[r²SCAN] CuAlTeSe (Cc): band gap pressure coefficient = 82.7 meV/GPa, calculated change in band gap per unit volumetric strain = -5.20 eV, calculated V(∂Eg^dir/∂V) = -5.20 eV, inverse volume compressibility = 62.9 GPa
[r²SCAN] tungsten chromium silicide WCr₂Si₆ (C222): band gap pressure coefficient = -0.1 meV/GPa, calculated change in band gap per unit volumetric strain = 0.02 eV, calculated V(∂Eg^dir/∂V) = -1.22 eV, inverse volume compressibility = 220 GPa
[r²SCAN] Ag₂SiS₃ (Cc): band gap pressure coefficient = 60.7 meV/GPa, calculated change in band gap per unit volumetric strain = -3.40 eV, calculated V(∂Eg^dir/∂V) = -4.06 eV, inverse volume compressibility = 56.0 GPa
[r2SCAN+rVV10] AgGaIBr₃ (P1): band gap pressure coefficient = -89.1 meV/GPa, calculated change in band gap per unit volumetric strain = 1.12 eV, calculated V(∂Eg^dir/∂V) = 1.43 eV, inverse volume compressibility = 12.5 GPa